{"compound": "Ruddlesden-Popper K₃Cu₂F₇", "method": "r2SCAN+rVV10", "density of states within about 0.4 eV of the Fermi energy [states/eV per atom]": 0.179, "DOS spin polarization near EF [%]": -99.05, "largest atomic spin magnetic moment [Bohr magnetons]": 0.775}